Computed values

We ran r2SCAN+rVV10 on the ligand transfer F* + Sn(acac)2 → acac* + SnF(acac), which hands acac to a top Sn atom (originally bonded to 5 O and 1 F) on fluorinated (110) face of rutile-phase SnO2 carrying 9.3 fluorine atoms per square nanometer (surface area of 1.29 nm² per cell) (remark: sensitive to the slab's thickness) and found that its new O–Sn bond length in the product is 2.02 Å.

When the ligand transfer F* + Hacac → acac* + HF, which hands acac to a top Sn atom (originally bonded to 6 F) on (001) facet of SnF4 (surface area of 1.65 nm² per cell) is calculated with r2SCAN+rVV10, the new O–Sn bond length in the product is 2.02 Å.